ordered GaSe<sub>0.75</sub>S<sub>0.25</sub> (P3m1), substitutional Si impurity at the Ga site (SiGa) (site 1 of 4), 1 in 16 by PBE+D3(BJ) -> lattice parameter along the a axis 3.741 Å, lattice parameter c 15.77 Å, average nearest-neighbor distance at the 4-coordinate dopant site 2.392 Å, relative variation of the volume per atom -0.781 %
GeBiSb<sub>3</sub>Se<sub>7</sub> (P3m1), neutral Se monovacancy (VSe) (site 5 of 7), 36-atom cell by rVV10 -> computed widest gap in the density of states around E<sub>F</sub> 0.296 eV, computed E<sub>LUMO</sub> − E<sub>HOMO</sub> 0.296 eV
AgCu (P3m1), (11-20) slab, 6.9 Å film by LDA (remark: doubtful: it includes the strain energy of another functional's geometry) -> specific surface energy 1.41 J/m2
PtNiSi<sub>2</sub> (Pmn2<sub>1</sub>), (100) slab, 7.0 Å film by LDA -> computed band gap 0.00 eV
AgCu<sub>2</sub>Sn, (100)-oriented film, about 9 Å thick (on the ordered crystal's own axes), with Al for the outermost Sn by PBEsol -> electronic DOS in a window of about ±0.2 eV centered on the Fermi energy 0.375 states/eV per atom
CuAl7 (C2/m), Si substituting for Al (site 3 of 4), under -3.6% of biaxial strain in the (001) plane ({111} on the underlying cubic axes), 14.3% Si by PBEsol -> electronic DOS in a window of about ±0.4 eV centered on the Fermi energy 0.365 states/eV per atom
SrMgSe<sub>2</sub> (R-3m), substitutional Ag impurity at the Sr site (AgSr), under -1.5% of biaxial strain in the (0001) plane ({111} on the underlying cubic axes), 1 in 7 by PBEsol -> lattice parameter along the a axis 4.063 Å, lattice parameter c 20.16 Å, average nearest-neighbor distance at the 6-coordinate dopant site 2.891 Å, relative variation of the volume per atom -1.051 %
Na<sub>6</sub>MgO<sub>4</sub> (P6<sub>3</sub>mc) by PBE0@PBE -> computed widest gap in the density of states around E<sub>F</sub> 4.312 eV, computed E<sub>LUMO</sub> − E<sub>HOMO</sub> 4.312 eV